Simulation summary

a single Co adatom on Cu(111) with Ru in a quarter of its top layer by PBEsol (remark: not checked against measurements; the added element's arrangement is assumed) => adatom migration barrier for hopping in the most favourable direction 0.638 eV